Calculated properties

r²SCAN+rVV10 gives the ligand transfer F* + Ga(CH3)3 → CH3* + GaF(CH3)2, which hands CH3 to a top Zr atom (originally bonded to 6 F) on beta-ZrF4 (100) (1.54 nm² cell) an interatomic C-Zr distance in the activated complex (bond made by the reaction) of 2.26 angstrom, an interatomic Ga-F distance in the activated complex (bond made by the reaction) of 1.93 angstrom, an interatomic Ga-C distance in the activated complex (bond cleaved by the reaction) of 2.77 angstrom, an interatomic F-Zr distance in the activated complex (bond cleaved by the reaction) of 2.09 angstrom and a lower-bound estimate of the imaginary harmonic frequency at the transition state of 31 cm⁻¹.